Calculated properties

Q: What does HSE06 + SOC give for In0.5Ga0.5As/Al0.375Ga0.625As0.6875Sb0.3125 on AlAs(001)?
A: The electron barrier from the first layer into the second is 0.698 eV, the hole barrier from the first layer into the second is -0.112 eV, the theoretical first layer's gap is 0.767 eV and the theoretical second layer's gap is 1.35 eV.

Q: What does HSE06 + SOC give for a Zn0.3125Hg0.6875Te/Mg0.25Cd0.75Te heterostructure grown on CdTe(110)?
A: The electron barrier from the first layer into the second is 0.985 eV, the hole barrier from the first layer into the second is 0.527 eV, the theoretical first layer's gap is 0.124 eV and the theoretical second layer's gap is 1.64 eV.

Q: What does HSE06 + SOC give for GaSb/In0.1875Al0.8125As0.6875Sb0.3125 on GaSb(001)?
A: The electron barrier from the first layer into the second is 0.161 eV, the hole barrier from the first layer into the second is 0.566 eV, the theoretical first layer's gap is 0.589 eV and the theoretical second layer's gap is 1.32 eV.

Q: What does HSE06 + SOC give for an In0.5625Ga0.4375As0.875P0.125/Al0.625In0.375As heterostructure grown on InP(001)?
A: The electron barrier from the first layer into the second is 0.654 eV, the hole barrier from the first layer into the second is 0.249 eV, the theoretical first layer's gap is 0.707 eV and the theoretical second layer's gap is 1.61 eV.

Q: What does HSE06 + SOC give for a Ge0.1875Si0.8125/Ge0.5Si0.5 heterostructure grown on Si(110)?
A: The electron barrier from the first layer into the second is 0.0697 eV, the hole barrier from the first layer into the second is -0.331 eV, the theoretical first layer's gap is 0.955 eV and the theoretical second layer's gap is 0.693 eV.

Task: estimate the HSE06 + SOC result for In0.375Ga0.625As0.875Sb0.125/In0.125Al0.5625Ga0.3125As0.4375Sb0.5625 on InP(001).
Answer: electron barrier from the first layer into the second 0.973 eV, hole barrier from the first layer into the second -0.0945 eV, theoretical first layer's gap 0.502 eV and theoretical second layer's gap 1.38 eV

Q: What does HSE06 + SOC give for a Ga0.6875In0.3125P/ZnSe heterostructure grown on Ge(110) (remark: this method failed a lab check: barrier for electrons)?
A: The electron barrier from the first layer into the second is -0.108 eV.

Q: What does HSE06 + SOC give for In0.125Ga0.875As/In0.5625Al0.4375P on In0.125Ga0.875As(001)?
A: The electron barrier from the first layer into the second is 0.408 eV, the hole barrier from the first layer into the second is 0.719 eV, the theoretical first layer's gap is 1.05 eV and the theoretical second layer's gap is 2.18 eV.